Relaxed structures from a DFT study of Si on Sb's site at the Sb core of the 30° Shockley partial in AlSb (F-43m)

They can include metastable forms and reference structures, such as a clean host or a free molecule. Learned potentials proposed many of the starting structures, and made any amorphous part.

The defect in the dipole's cell (Al288Sb287Si), relaxed in r2SCAN:
576
Lattice="23.3494 -21.4254 1.0394 22.1577 21.4254 -0.9375 0 0 17.4789" pbc="T T T"
Sb 13.609 10.245 -0.4
Al 16.15 11.127 -0.264
Al 31.294 11.149 -0.33
Sb 18.724 6.681 -0.212
Sb 26.308 6.671 -0.179
Al 21.253 7.562 -0.177
Al 28.823 7.559 -0.237
Sb 21.227 10.238 -0.194
Sb 28.791 10.231 -0.243
Al 23.752 11.124 -0.189
Sb 16.182 13.811 -0.236
Sb 23.757 13.8 -0.151
Al 18.721 14.697 -0.16
Al 26.276 14.694 -0.184
Sb 23.867 3.107 -0.09
Al 18.787 4.007 -0.138
Al 26.382 3.998 -0.117
Sb 18.794 17.375 -0.065
Sb 26.307 17.366 -0.102
Al 23.995 0.434 0.042
Al 21.334 18.283 -0.042
Al 16.546 0.448 0.06
Sb 14.097 -0.487 0.175
Al 14.128 -3.163 0.3
Al 29.27 -3.118 0.255
Sb 31.912 -7.562 0.423
Sb 34.464 -3.911 0.417
Al 11.684 -6.842 0.507
Al 34.444 -6.616 0.524
Sb 11.702 -4.22 0.534
Sb 9.138 -7.624 0.64
Al 6.654 -3.139 0.772
Al 37.025 -3.068 0.91
Sb 6.721 -0.457 0.946
Al 4.278 0.479 1.049
Sb 44.906 -0.461 1.165
Al 42.406 0.448 1.235
Sb 4.619 3.139 1.319
Sb 37.197 -0.408 1.374
Al 7.196 3.993 1.404
Sb 7.243 6.679 1.498
Al 37.58 4.081 1.618
Sb 37.621 6.743 1.66
Al 9.792 7.544 1.702
Sb 12.417 3.018 1.82
Sb 35.074 3.256 1.813
Al 32.586 7.623 1.806
Sb 32.568 10.282 1.83
Al 12.343 11.169 1.76
Al 14.93 3.977 1.949
Sb 14.9 6.663 1.866
Sb 30.093 6.68 1.939
Sb 17.425 10.24 1.933
Al 27.533 11.126 1.949
Si 10.43 -0.679 1.972
Al 30.158 4.005 2.007
Sb 22.523 6.673 2.016
Al 17.434 7.558 1.958
Al 25.045 7.56 2.006
Sb 25.015 10.235 1.992
Al 19.958 11.126 1.989
Sb 19.978 13.806 2.027
Sb 27.532 13.798 1.981
Al 22.506 14.698 2.044
Sb 32.742 -0.454 2.121
Sb 20.07 3.114 2.069
Sb 27.652 3.108 2.072
Al 22.592 3.999 2.082
Sb 22.565 17.376 2.138
Al 25.092 18.282 2.11
Sb 25.3 -0.458 2.222
Al 12.616 0.341 2.243
Al 20.228 0.445 2.248
Al 27.811 0.435 2.183
Sb 17.724 -0.449 2.299
Sb 20.404 -18.297 2.397
Al 22.926 -17.391 2.356
Sb 22.996 -14.714 2.444
Sb 22.927 -4.013 2.378
Al 17.866 -3.122 2.408
Al 25.449 -3.129 2.383
Al 17.974 -13.803 2.508
Al 25.526 -13.825 2.453
Sb 17.978 -11.133 2.536
Sb 25.549 -11.146 2.485
Al 28.083 -10.262 2.532
Al 20.495 -10.246 2.486
Sb 20.47 -7.573 2.468
Sb 28.073 -7.583 2.502
Al 22.991 -6.687 2.451
Sb 15.367 -4.026 2.504
Sb 30.565 -4.012 2.482
Al 33.091 -3.078 2.534
Al 15.416 -6.697 2.553
Al 30.606 -6.69 2.583
Al 10.4 -3.071 2.576
Al 35.056 0.717 2.625
Sb 33.166 -11.182 2.69
Al 12.935 -10.28 2.678
Sb 12.918 -7.621 2.713
Sb 35.715 -7.557 2.741
Al 7.885 -6.724 2.836
Sb 7.926 -4.067 2.893
Al 8.37 0.369 2.933
Al 38.264 -6.703 2.978
Sb 38.326 -4.022 3.071
Al 40.888 -3.144 3.166
Sb 3.088 -0.461 3.235
Al 0.598 0.458 3.301
Sb 41.155 -0.474 3.401
Al 38.656 0.4 3.512
Sb 8.515 3.035 3.557
Sb 38.804 3.102 3.755
Al 11.069 3.902 3.923
Sb 11.077 6.61 3.914
Al 36.367 7.614 3.865
Al 33.87 4.18 4.008
Sb 33.829 6.818 3.998
Al 13.606 7.548 4.026
Sb 13.611 10.246 3.97
Al 31.309 11.148 4.034
Al 28.831 7.572 4.128
Sb 28.797 10.243 4.123
Al 16.149 11.134 4.107
Sb 16.173 13.82 4.138
Sb 16.242 3.107 4.173
Sb 31.426 3.107 4.179
Al 18.776 3.996 4.233
Al 26.384 3.999 4.25
Sb 18.718 6.673 4.157
Sb 26.317 6.674 4.187
Al 21.248 7.559 4.193
Sb 21.229 10.237 4.175
Al 23.755 11.128 4.18
Sb 23.77 13.807 4.216
Al 18.713 14.698 4.214
Al 26.294 14.705 4.181
Al 31.521 0.41 4.331
Sb 23.871 3.109 4.276
Sb 18.775 17.377 4.317
Sb 26.356 17.384 4.263
Al 21.312 18.281 4.333
Sb 21.532 -0.453 4.42
Sb 29.019 -0.461 4.414
Al 16.37 0.441 4.44
Al 24.035 0.438 4.399
Sb 24.171 -18.289 4.537
Al 26.712 -17.389 4.549
Sb 13.843 -0.47 4.536
Al 19.148 -17.398 4.597
Sb 26.786 -14.711 4.642
Al 21.735 -13.821 4.636
Sb 24.259 -7.579 4.645
Sb 19.147 -4.017 4.587
Sb 26.73 -4.022 4.591
Al 21.656 -3.125 4.554
Al 29.256 -3.124 4.632
Sb 19.216 -14.718 4.677
Al 29.328 -13.829 4.709
Sb 21.752 -11.143 4.669
Sb 29.362 -11.144 4.73
Al 16.72 -10.251 4.733
Al 24.278 -10.255 4.666
Sb 16.696 -7.583 4.721
Al 19.207 -6.689 4.656
Al 26.789 -6.697 4.673
Al 14.075 -3.132 4.678
Sb 14.214 -11.157 4.83
Al 31.902 -10.254 4.849
Sb 31.917 -7.558 4.792
Sb 11.558 -3.966 4.844
Sb 34.484 -3.908 4.782
Al 11.617 -6.659 4.866
Al 34.451 -6.615 4.89
Sb 9.13 -7.611 5.005
Al 6.728 -3.138 5.112
Sb 7.024 -0.458 5.181
Al 35.115 0.716 5.241
Al 37.066 -3.101 5.259
Al 4.49 0.449 5.356
Sb 44.825 -0.461 5.56
Al 42.327 0.451 5.643
Sb 37.432 -0.475 5.722
Sb 4.652 3.124 5.674
Al 7.217 3.988 5.723
Sb 7.254 6.676 5.849
Al 37.606 4.084 5.957
Sb 37.63 6.745 6.03
Sb 35.117 3.233 6.138
Al 9.799 7.543 6.06
Al 12.343 11.171 6.129
Sb 12.393 3.043 6.21
Sb 14.895 6.661 6.24
Al 32.58 7.633 6.209
Sb 32.565 10.29 6.213
Al 14.935 3.974 6.328
Al 30.148 4.01 6.344
Sb 30.087 6.686 6.308
Al 17.432 7.555 6.327
Sb 17.425 10.237 6.3
Al 27.53 11.115 6.319
Sb 20.075 3.114 6.434
Sb 27.643 3.109 6.441
Al 22.596 3.998 6.45
Sb 22.525 6.672 6.383
Al 25.046 7.557 6.371
Sb 25.011 10.23 6.361
Al 19.959 11.123 6.357
Sb 19.983 13.803 6.392
Sb 27.518 13.784 6.357
Al 22.511 14.699 6.407
Sb 32.96 -0.394 6.475
Sb 22.575 17.377 6.494
Al 25.102 18.29 6.459
Sb 17.744 -0.454 6.589
Sb 25.268 -0.461 6.614
Al 20.245 0.444 6.577
Al 27.768 0.435 6.585
Al 22.913 -17.389 6.73
Sb 20.388 -18.295 6.771
Sb 22.991 -14.712 6.815
Al 25.52 -13.816 6.823
Sb 20.468 -7.573 6.845
Al 22.988 -6.689 6.826
Sb 15.371 -4.036 6.837
Sb 22.923 -4.015 6.755
Sb 30.59 -3.989 6.846
Al 17.87 -3.125 6.759
Al 25.444 -3.131 6.757
Al 12.668 0.42 6.794
Al 17.98 -13.8 6.876
Sb 17.979 -11.13 6.911
Sb 25.55 -11.138 6.854
Al 28.086 -10.253 6.903
Al 20.496 -10.246 6.86
Sb 28.083 -7.572 6.872
Al 15.421 -6.706 6.906
Al 33.122 -3.044 6.891
Al 12.932 -10.278 7.009
Sb 12.915 -7.616 6.994
Al 30.619 -6.673 6.95
Sb 33.168 -11.184 7.057
Sb 35.711 -7.556 7.113
Al 7.871 -6.756 7.213
Al 10.385 -3.279 7.174
Sb 7.868 -4.097 7.298
Al 38.258 -6.699 7.36
Sb 38.307 -4.016 7.469
Al 40.867 -3.135 7.549
Sb 3.146 -0.45 7.512
Al 8.003 0.475 7.527
Al 0.645 0.458 7.61
Sb 10.373 -0.664 7.806
Sb 41.06 -0.457 7.824
Sb 8.465 3.106 7.947
Al 38.553 0.474 7.971
Sb 38.787 3.149 8.139
Al 36.362 7.624 8.23
Al 11.057 3.918 8.321
Sb 11.064 6.62 8.288
Sb 13.61 10.248 8.339
Al 33.868 4.059 8.352
Sb 33.854 6.731 8.357
Al 13.602 7.551 8.397
Al 31.294 11.145 8.408
Sb 16.27 3.112 8.544
Sb 31.391 3.135 8.537
Sb 18.726 6.683 8.527
Al 28.823 7.557 8.502
Sb 21.228 10.239 8.546
Sb 28.789 10.229 8.495
Al 16.152 11.128 8.475
Sb 16.183 13.812 8.503
Al 31.606 0.472 8.619
Sb 23.866 3.106 8.649
Al 18.793 4.009 8.6
Al 26.381 3.997 8.622
Sb 26.307 6.67 8.56
Al 21.255 7.563 8.562
Al 23.753 11.125 8.55
Sb 23.756 13.801 8.588
Al 18.722 14.697 8.578
Al 26.276 14.692 8.554
Sb 26.304 17.368 8.637
Sb 29.097 -0.45 8.748
Sb 18.795 17.376 8.673
Al 21.335 18.283 8.696
Sb 21.48 -0.451 8.8
Al 23.993 0.433 8.781
Al 16.566 0.453 8.79
Sb 24.182 -18.29 8.895
Al 26.723 -17.392 8.9
Al 21.641 -3.123 8.925
Sb 14.111 -0.487 8.88
Al 19.147 -17.392 8.975
Sb 26.79 -14.714 9
Al 21.735 -13.82 9.008
Sb 21.757 -11.142 9.039
Al 24.281 -10.253 9.037
Sb 24.267 -7.576 9.015
Al 19.192 -6.686 9.027
Al 26.796 -6.691 9.041
Sb 19.127 -4.011 8.959
Sb 26.741 -4.014 8.958
Al 14.14 -3.168 9.039
Al 29.271 -3.118 8.995
Sb 19.215 -14.714 9.05
Al 29.335 -13.84 9.068
Sb 29.363 -11.152 9.096
Al 16.707 -10.25 9.103
Sb 16.677 -7.578 9.094
Sb 14.188 -11.13 9.197
Al 31.902 -10.259 9.217
Sb 31.912 -7.562 9.162
Al 11.686 -6.861 9.238
Sb 11.708 -4.233 9.243
Sb 34.465 -3.911 9.157
Al 34.444 -6.616 9.264
Sb 9.135 -7.626 9.376
Al 6.652 -3.148 9.5
Al 37.025 -3.068 9.649
Sb 6.706 -0.455 9.657
Al 4.257 0.483 9.777
Sb 44.91 -0.461 9.901
Al 42.409 0.447 9.973
Sb 37.197 -0.408 10.114
Sb 4.614 3.141 10.056
Al 7.186 4.007 10.128
Sb 7.24 6.688 10.233
Al 37.58 4.082 10.357
Sb 37.62 6.745 10.399
Al 9.792 7.543 10.441
Al 32.586 7.623 10.546
Al 12.343 11.169 10.5
Sb 12.436 3.07 10.567
Sb 35.074 3.256 10.553
Sb 14.907 6.68 10.607
Sb 32.567 10.283 10.57
Sb 10.436 -0.669 10.73
Al 14.962 4 10.693
Al 30.158 4.005 10.746
Sb 30.093 6.681 10.679
Al 17.442 7.566 10.698
Al 25.044 7.558 10.745
Sb 17.427 10.245 10.673
Sb 25.012 10.232 10.732
Al 19.96 11.129 10.728
Al 27.531 11.118 10.689
Sb 27.522 13.789 10.722
Sb 20.07 3.114 10.809
Sb 27.651 3.108 10.811
Al 22.592 3.998 10.822
Sb 22.523 6.672 10.755
Sb 19.979 13.808 10.767
Al 22.507 14.699 10.784
Sb 32.742 -0.454 10.861
Al 27.81 0.435 10.922
Sb 22.565 17.376 10.877
Al 25.091 18.283 10.851
Sb 25.298 -0.458 10.961
Sb 17.719 -0.448 11.04
Al 12.82 0.443 11.005
Al 20.227 0.445 10.988
Sb 20.405 -18.297 11.135
Al 22.927 -17.391 11.094
Sb 22.927 -4.013 11.117
Al 17.872 -3.121 11.147
Al 25.449 -3.129 11.122
Sb 22.996 -14.715 11.182
Al 17.974 -13.803 11.248
Al 25.526 -13.825 11.191
Sb 25.55 -11.146 11.223
Al 20.495 -10.247 11.226
Sb 20.47 -7.573 11.207
Sb 28.074 -7.583 11.241
Al 22.991 -6.687 11.19
Sb 15.371 -4.027 11.243
Sb 30.565 -4.012 11.221
Sb 17.978 -11.133 11.275
Al 28.083 -10.262 11.27
Al 15.417 -6.701 11.292
Al 30.607 -6.69 11.322
Al 33.091 -3.078 11.274
Sb 33.166 -11.183 11.429
Al 12.934 -10.279 11.417
Al 10.405 -3.28 11.362
Al 35.056 0.717 11.365
Sb 12.916 -7.617 11.454
Sb 35.716 -7.558 11.48
Al 7.877 -6.751 11.577
Sb 7.888 -4.089 11.639
Al 38.265 -6.704 11.718
Al 8.163 0.455 11.736
Sb 38.327 -4.022 11.81
Al 40.889 -3.144 11.905
Sb 3.09 -0.46 11.975
Al 0.598 0.457 12.039
Sb 41.157 -0.474 12.139
Al 38.658 0.4 12.25
Sb 8.502 3.082 12.301
Sb 38.805 3.102 12.493
Al 36.367 7.615 12.604
Al 11.081 3.902 12.692
Al 33.87 4.18 12.748
Sb 11.073 6.61 12.657
Sb 33.829 6.819 12.738
Sb 13.61 10.246 12.711
Al 13.606 7.548 12.77
Al 16.148 11.134 12.847
Al 31.31 11.146 12.776
Sb 16.247 3.11 12.921
Sb 31.426 3.107 12.919
Sb 18.719 6.674 12.899
Sb 26.317 6.674 12.927
Al 21.249 7.559 12.933
Al 28.832 7.571 12.868
Sb 21.228 10.237 12.915
Sb 28.797 10.243 12.864
Al 23.754 11.127 12.921
Sb 16.173 13.82 12.878
Al 26.291 14.7 12.925
Sb 23.871 3.109 13.016
Al 18.782 3.997 12.976
Al 26.384 3.999 12.99
Sb 23.768 13.805 12.957
Al 18.713 14.698 12.954
Sb 26.349 17.379 13.006
Al 24.034 0.438 13.138
Al 31.521 0.41 13.071
Sb 18.774 17.377 13.056
Al 21.312 18.281 13.073
Sb 21.53 -0.453 13.161
Sb 29.019 -0.461 13.153
Al 16.386 0.444 13.196
Sb 24.169 -18.289 13.276
Al 19.149 -17.398 13.336
Al 26.709 -17.387 13.29
Sb 19.148 -4.017 13.327
Sb 26.73 -4.023 13.33
Al 21.657 -3.125 13.293
Sb 13.854 -0.463 13.33
Sb 19.217 -14.718 13.416
Sb 26.785 -14.71 13.381
Al 21.736 -13.822 13.375
Al 29.326 -13.827 13.449
Sb 21.752 -11.144 13.408
Al 24.278 -10.256 13.405
Sb 24.259 -7.579 13.385
Al 19.207 -6.689 13.395
Al 26.789 -6.698 13.412
Al 14.09 -3.133 13.417
Al 29.256 -3.124 13.372
Sb 29.361 -11.142 13.469
Al 16.72 -10.252 13.472
Sb 16.696 -7.583 13.461
Sb 31.917 -7.558 13.531
Sb 34.484 -3.908 13.521
Sb 14.213 -11.155 13.57
Al 31.902 -10.255 13.589
Al 11.624 -6.675 13.623
Al 34.452 -6.615 13.63
Sb 11.58 -3.978 13.649
Sb 9.131 -7.613 13.749
Al 6.721 -3.154 13.876
Al 37.067 -3.101 13.999
Sb 6.99 -0.474 13.982
Al 35.116 0.716 13.98
Al 4.464 0.45 14.115
Sb 44.828 -0.461 14.301
Al 42.329 0.45 14.382
Sb 4.644 3.126 14.417
Sb 37.433 -0.475 14.461
Al 7.203 3.998 14.488
Sb 7.25 6.683 14.592
Al 37.606 4.083 14.696
Sb 37.63 6.744 14.769
Al 9.798 7.543 14.807
Sb 35.117 3.233 14.877
Al 32.58 7.634 14.949
Al 12.343 11.171 14.87
Sb 12.387 3.028 14.967
Sb 14.892 6.656 14.983
Sb 30.088 6.686 15.048
Sb 17.423 10.235 15.04
Sb 32.565 10.291 14.954
Al 14.928 3.967 15.074
Al 30.148 4.01 15.084
Sb 22.525 6.672 15.123
Al 17.43 7.553 15.069
Al 25.046 7.557 15.112
Sb 25.012 10.231 15.101
Al 19.957 11.122 15.097
Al 27.531 11.116 15.06
Sb 19.981 13.801 15.132
Sb 27.521 13.786 15.099
Al 22.51 14.697 15.149
Sb 32.96 -0.394 15.215
Sb 20.076 3.114 15.177
Sb 27.643 3.109 15.181
Al 22.597 3.998 15.19
Sb 22.573 17.376 15.235
Al 25.099 18.288 15.206
Sb 17.747 -0.455 15.344
Al 20.247 0.444 15.32
Al 27.769 0.435 15.324
Sb 25.268 -0.461 15.353
Sb 20.388 -18.296 15.511
Al 22.913 -17.389 15.47
Sb 22.923 -4.015 15.494
Al 17.872 -3.126 15.5
Al 25.444 -3.132 15.496
Sb 22.991 -14.712 15.554
Al 17.98 -13.8 15.615
Al 25.52 -13.816 15.565
Sb 25.55 -11.138 15.593
Al 28.086 -10.254 15.644
Al 20.496 -10.246 15.599
Sb 20.468 -7.573 15.585
Sb 28.083 -7.573 15.611
Al 15.423 -6.705 15.646
Al 22.988 -6.689 15.565
Sb 15.375 -4.035 15.582
Sb 30.59 -3.989 15.585
Al 33.122 -3.044 15.63
Al 12.619 0.401 15.596
Sb 17.979 -11.13 15.651
Al 30.619 -6.674 15.69
Sb 33.167 -11.183 15.797
Al 12.934 -10.28 15.753
Sb 12.92 -7.62 15.75
Sb 35.711 -7.556 15.853
Al 7.875 -6.751 15.959
Al 10.385 -3.226 15.967
Al 38.257 -6.699 16.1
Sb 7.879 -4.094 16.052
Sb 38.307 -4.016 16.209
Al 40.867 -3.135 16.289
Sb 3.139 -0.453 16.272
Al 8.032 0.458 16.307
Al 0.641 0.458 16.356
Sb 41.061 -0.457 16.563
Sb 10.374 -0.655 16.732
Al 38.554 0.474 16.71
Sb 8.46 3.1 16.692
Sb 38.787 3.149 16.879
Sb 11.062 6.617 17.029
Al 36.363 7.621 16.97
Al 11.05 3.912 17.078
Al 33.869 4.059 17.091
Sb 33.854 6.73 17.096
Al 13.598 7.548 17.14
Sb 16.266 3.107 17.286
Sb 31.392 3.134 17.277
Al 31.606 0.471 17.358
Sb 21.483 -0.452 17.541
Sb 29.097 -0.45 17.487
Sb 24.181 -18.29 17.636
Al 26.722 -17.392 17.648
Al 19.147 -17.392 17.715
Sb 26.79 -14.714 17.741
Al 21.735 -13.82 17.748
Sb 19.128 -4.012 17.7
Sb 26.741 -4.014 17.697
Al 21.641 -3.123 17.665
Sb 19.216 -14.714 17.789
Al 29.335 -13.842 17.816
Sb 29.363 -11.153 17.838
Sb 21.757 -11.142 17.779
Al 24.282 -10.253 17.777
Al 16.707 -10.249 17.843
Sb 16.678 -7.578 17.835
Sb 24.267 -7.576 17.754
Al 19.192 -6.686 17.767
Al 26.795 -6.691 17.781
Sb 14.19 -11.134 17.939
Al 31.901 -10.259 17.958
